- SiMe3Cl adsorbed on amorphous SiO2 with 4.1 Si-CH3 per nm², intact molecule, surface coverage 0.69 nm^-2: ωB97M-V//r2SCAN+rVV10 (remark: not checked against measurements; one small patch, and a learned potential made the glass) adsorption energy (negative if bound) -0.50 eV
- H2Se adsorption complex on OH-covered amorphous Al2O3, with 7.2 OH groups/nm², intact molecule, surface coverage 0.90 nm^-2: HSE06-D3//r2SCAN+rVV10 (remark: not checked against measurements; one small patch, and a learned potential made the glass; the surface is metastable, as it has a lower form) adsorption energy (negative if bound) -0.64 eV